DFT results

FeIn3 (P42/mnm); LDA; density: 8.42 g/cm³; energy above competing phases: 13 meV/atom
BeGeAs2 (I-42d, no. 122), (110) surface plane; RPBE; adsorption energy of N by RPBE: 0.61 eV